Calculated properties

| Compound | Space group | System | Functional | Remark | Isotropic HFCC of ⁸⁹Y [MHz] | ⁸⁹Y dipolar hyperfine coupling constant T (A∥ = A_iso + 2T) [MHz] |
|---|---|---|---|---|---|---|
| cubic Y2O3 | Ia-3, cubic | Ca-for-Y substitution, charge 0, spin 1/2, on the Y site with 6 O at a mean 2.28 Å, about C1 symmetry, nucleus: Y with 6 O at 2.17 to 2.53 Å, 2.53 Å from the atom with the most spin | DD-PBE0 on HSE06 geometries | a lower, rearranged state exists; the isotropic part lacks core polarization | 8.08 | -2.04 |
| A-type La2O3 | - | complex of interstitial H and an Y-for-La substitution, charge 0, spin 1/2, about Cs symmetry, nucleus: Y with 7 O at 2.24 to 2.74 Å, part of the defect, 4.8 Å from the atom with the most spin | r2SCAN on HSE06 geometries | this charge is never the stable one; the isotropic part lacks core polarization | -3.87 | -0.45 |
| m-HfO2 | - | complex of a Zr-for-Hf substitution and an Y-for-Hf substitution, charge +1, spin 1, about C1 symmetry, nucleus: Y with 7 O at 2.16 to 2.37 Å, part of the defect, 2.37 Å from the atom with the most spin | DD-PBE0 on HSE06 geometries | the isotropic part lacks core polarization | 2.20 | 0.21 |
| corundum (Al2O3) | - | complex of a Zn-for-Al substitution and an Y-for-Al substitution, charge +2, spin 3/2, about C1 symmetry, nucleus: Y with 8 O at 2.07 to 3.02 Å, part of the defect, 3.04 Å from the atom with the most spin | r2SCAN on HSE06 geometries | the ground state is unsure; the isotropic part lacks core polarization | -5.13 | -1.19 |
| HfZrO4 | Pc, monoclinic | complex of an Y-for-Zr substitution and a F-for-O substitution, polar orthorhombic phase, Hf and Zr in alternate (001) planes, charge +1, spin 1/2, on the O site with 1 Hf and 2 Zr at a mean 2.11 Å, about C1 symmetry, nucleus: Y with 1 F at 2.20 Å and 6 O at 2.20 to 2.37 Å, part of the defect, 2.37 Å from the atom with the most spin | r2SCAN on HSE06 geometries | a lower, rearranged state exists; the isotropic part lacks core polarization | 1.66 | -0.55 |
| m-ZrO2 | - | complex of an Y-for-Zr substitution and a Si-for-Zr substitution, charge 0, spin 1/2, about C1 symmetry, nucleus: Y with 7 O at 2.14 to 2.39 Å, part of the defect, 4.01 Å from the atom with the most spin | PBEsol on HSE06 geometries | a lower, rearranged state exists; the isotropic part lacks core polarization | 0.25 | 0.02 |
| zircon-type HfSiO4 | - | complex of an Y-for-Hf substitution and a Si-on-Hf antisite, charge -2, spin 1/2, about C1 symmetry, nucleus: Y with 8 O at 2.18 to 2.39 Å, part of the defect, 3.2 Å from the atom with the most spin | HSE06 hybrid DFT | the isotropic part lacks core polarization | -0.97 | -0.14 |